Computed values

[PBEsol] BiScSrBaO6 (space group R3) (remark: doubtful: the cell and its end members may not have kept one structure): mixing enthalpy with respect to R-3 Ba2ScBiO6 and R-3 Sr2ScBiO6 = 8.054 meV/atom